Computed values

Formula, Case, Theory, Remark, Result
non-crystalline InGaZnO4, "In atom (bonded to 5 O and 1 H; to 5 O without the defect; 1.97 Å from the defect) at interstitial H (charge -1; as H on metal; nearest metals Ga at 1.8 Å, In at 2.0 Å, Ga at 2.9 Å, In at 2.9 Å and In at 3.0 Å)", HSE06 on r2SCAN geometries, "such values missed their lab check, which had only other elements; a learned potential made the glass; usually not the lowest form at this charge", quadrupole coupling constant C_Q of ¹¹⁵In -237 MHz
amorphous In-Ga-Zn oxide (In:Ga:Zn = 2:1:1), "In atom (with a share of the trapped electrons; neighbours O at 2.11, 2.20, 2.23, 2.37 and 2.41 Å; nearest metal Ga at 2.87 Å; 1.83 Å from the defect) at an O vacancy (charge 0; the missing O was bonded to 1 In, 1 Ga and 1 Zn; nearest metals Ga at 1.4 Å, In at 1.8 Å, Zn at 2.0 Å, In at 3.6 Å and In at 3.8 Å)", LAK on r2SCAN geometries, "such values missed their lab check, which had only other elements; a learned potential made the glass; the sign means little, as η is near 1", quadrupole coupling constant C_Q of ¹¹⁵In 143 MHz; quadrupole asymmetry parameter η 0.88
amorphous In-Ga oxide (In:Ga = 3:1), "In atom (bonded to 5 O and 1 H; to 6 O without the defect; 1.97 Å from the defect) at an O vacancy holding one H (charge -1; as H on metal; the missing O was bonded to 2 In and 2 Ga; nearest metals Ga at 2.0 Å, In at 2.2 Å, In at 2.4 Å, Ga at 2.5 Å and Ga at 3.3 Å)", r²SCAN, "such values missed their lab check, which had only other elements; a learned potential made the glass; it may ionize in a larger cell; metals trap two of the electrons, and in HSE06 such forms are almost never as stable as charge +1; includes a lasting rearrangement of the glass", quadrupole coupling constant C_Q of ¹¹⁵In -158 MHz; quadrupole asymmetry parameter η 0.59
amorphous In-Ga-Zn-O (In:Ga:Zn = 4:2:3), "In atom (bonded to 5 O; 3.33 Å from the defect) at an O vacancy holding one H (charge +1; as H on metal; the missing O was bonded to 3 In; nearest metals In at 2.0 Å, In at 2.5 Å, Zn at 2.8 Å, In at 2.9 Å and In at 3.3 Å)", LAK on r2SCAN geometries, "such values missed their lab check, which had only other elements; a learned potential made the glass", quadrupole coupling constant C_Q of ¹¹⁵In 193 MHz
amorphous In-Ga-Zn-O (In:Ga:Zn = 1:2:1), "In atom (bonded to 6 O; to 5 O without the defect; 2.44 Å from the defect) at an O vacancy (charge 0; the missing O was bonded to 3 In and 1 Ga; nearest metals In at 1.3 Å, Ga at 2.0 Å, In at 2.4 Å, In at 2.5 Å and Zn at 3.1 Å)", r²SCAN, "such values missed their lab check, which had only other elements; a learned potential made the glass", quadrupole coupling constant C_Q of ¹¹⁵In 241 MHz; quadrupole asymmetry parameter η 0.19
amorphous In-Ga-Zn oxide (In:Ga:Zn = 10:1:1), "In atom (bonded to 5 O at 2.07 to 2.20 Å), defect-free, quenched sample 2", r2SCAN with semicore states, "such values missed their lab check, which had only other elements; a learned potential made the glass", quadrupole coupling constant C_Q of ¹¹⁵In -175 MHz
non-crystalline In2O3, "In atom (bonded to 5 O; 3.13 Å from the defect) at interstitial H (charge -1; as a hydroxyl; nearest metals In at 2.7 Å, In at 2.7 Å, In at 2.8 Å, In at 3.0 Å and In at 3.1 Å)", LAK on r2SCAN geometries, "such values missed their lab check, which had only other elements; a learned potential made the glass; it may ionize in a larger cell; metals trap two of the electrons, and in HSE06 such forms are almost never as stable as charge +1", quadrupole coupling constant C_Q of ¹¹⁵In 150 MHz
amorphous indium zinc oxide with an atomic In:Zn ratio of 5:1, "In atom (bonded to 5 O; 3.27 Å from the defect) at interstitial H (charge +1; as a hydroxyl; nearest metals In at 2.5 Å, In at 2.6 Å, In at 2.7 Å, In at 2.9 Å and In at 3.0 Å)", HSE06 on r2SCAN geometries, "such values missed their lab check, which had only other elements; a learned potential made the glass", quadrupole coupling constant C_Q of ¹¹⁵In 383 MHz
amorphous In-Ga-Zn-O (In:Ga:Zn = 5:1:3), "In atom (bonded to 6 O; 3.48 Å from the defect) at an O vacancy holding one H (charge -1; as H on metal; the missing O was bonded to 1 Ga and 2 Zn; nearest metals In at 1.6 Å, In at 1.8 Å, Zn at 1.9 Å, Zn at 3.5 Å and In at 3.6 Å)", HSE06 on r2SCAN geometries, "such values missed their lab check, which had only other elements; a learned potential made the glass; it may ionize in a larger cell; metals trap two of the electrons, and in HSE06 such forms are almost never as stable as charge +1", quadrupole coupling constant C_Q of ¹¹⁵In 276 MHz
amorphous In-Ga-Zn-O (In:Ga:Zn = 3:1:2), "In atom (bonded to 6 O; 3.88 Å from the defect) at an O vacancy (charge +2; the missing O was bonded to 2 In, 1 Ga and 1 Zn; nearest metals In at 2.1 Å, In at 2.3 Å, Ga at 2.4 Å, Zn at 2.9 Å and Ga at 3.3 Å)", LAK on r2SCAN geometries, "such values missed their lab check, which had only other elements; a learned potential made the glass; includes a lasting rearrangement of the glass", quadrupole coupling constant C_Q of ¹¹⁵In 223 MHz
amorphous In-Ga oxide (In:Ga = 1:2), "In atom (bonded to 5 O at 2.05 to 2.26 Å), defect-free, quenched sample 1", LAK on r2SCAN geometries, "such values missed their lab check, which had only other elements; a learned potential made the glass", quadrupole coupling constant C_Q of ¹¹⁵In 271 MHz
amorphous In-Ga-Zn oxide (In:Ga:Zn = 2:2:1), "In atom (bonded to 5 O at 2.05 to 2.30 Å), defect-free, quenched sample 7", r2SCAN with semicore states, "such values missed their lab check, which had only other elements; a learned potential made the glass", quadrupole coupling constant C_Q of ¹¹⁵In -419 MHz